Simulation summary

| formula | symmetry | theory | result |
|---|---|---|---|
| triclinic SrC₄O₄·3H₂O | P1̄ | r²SCAN+rVV10 | in-plane conduction-band effective mass 6.4 m_e; electron DOS mass mde 4.3 m_e; 300 K effective density of conduction-band states NC 2.3e+20 cm⁻³; energy difference between the first and second conduction bands 0.06 eV; valence-band hole effective mass 8.0 m_e; effective hole mass in the layer plane 8.8 m_e |
| orthorhombic Tl₂VIBr₅ | Imm2 | r²SCAN+U+rVV10 | in-plane conduction-band effective mass 1.2 m_e; electron DOS mass mde 2.3 m_e; 300 K effective density of conduction-band states NC 8.5e+19 cm⁻³; splitting between the lowest CB and the next like-spin CB 0.10 eV; valence-band hole effective mass 0.86 m_e; effective hole mass in the layer plane 0.92 m_e |
| triclinic La₂SiO₄I₂ | P1̄ | r²SCAN+rVV10 | in-plane conduction-band effective mass 9.7 m_e; electron DOS mass mde 7.3 m_e; 300 K effective density of conduction-band states NC 5e+20 cm⁻³; energy difference between the first and second conduction bands 0.00 eV; valence-band hole effective mass 2.0 m_e; effective hole mass in the layer plane 1.4 m_e |
| monoclinic Zn₂(O₂)F₄ | C2/m | r²SCAN+rVV10 | in-plane conduction-band effective mass 4.4 m_e; electron DOS mass mde 7.1 m_e; 300 K effective density of conduction-band states NC 4.8e+20 cm⁻³; splitting between the lowest CB and the next like-spin CB 0.28 eV; valence-band hole effective mass 12 m_e; effective hole mass in the layer plane 7.8 m_e |
| PdGeO4 | C2/m | r²SCAN+rVV10 | in-plane conduction-band effective mass 0.71 m_e; electron DOS mass mde 2.8 m_e; 300 K effective density of conduction-band states NC 1.2e+20 cm⁻³; energy difference between the first and second conduction bands 0.83 eV; valence-band hole effective mass 2.3 m_e; effective hole mass in the layer plane 2.1 m_e |
| monoclinic ZnHSe | C2/m | r²SCAN+rVV10 | in-plane conduction-band effective mass 0.16 m_e; electron DOS mass mde 0.70 m_e; 300 K effective density of conduction-band states NC 1.5e+19 cm⁻³; energy difference between the first and second conduction bands 0.44 eV; valence-band hole effective mass 0.96 m_e; effective hole mass in the layer plane 0.64 m_e |
| monoclinic CuMn₅O₁₂ | C2/m | r²SCAN+U+rVV10 | in-plane conduction-band effective mass 3.6 m_e; electron DOS mass mde 5.7 m_e; 300 K effective density of conduction-band states NC 3.4e+20 cm⁻³; splitting between the lowest CB and the next like-spin CB 2.21 eV; energy offset to the CBM of the other spin channel 0.51 eV; valence-band hole effective mass 7.4 m_e |
| monoclinic MgV₃I₈ | C2/m | r²SCAN+U+rVV10 | in-plane conduction-band effective mass 3.7 m_e; electron DOS mass mde 8.6 m_e; 300 K effective density of conduction-band states NC 6.3e+20 cm⁻³; splitting between the lowest CB and the next like-spin CB 0.00 eV; valence-band hole effective mass 10 m_e; effective hole mass in the layer plane 9.3 m_e |